First-principles data

Compound & Symmetry & Theory & Formation enthalpy [eV/atom] \\
\hline
AlIn2GaTe2SeS & Cm & r2SCAN+D3(BJ) & -0.57 \\
Nb2Al & I4/mmm & RPA@r2SCAN & -0.19 \\
SrCu & R-3m & PBEsol & -0.07 \\
Au2HgSiSe4 & I-42m & BEEF-vdW & -0.09 \\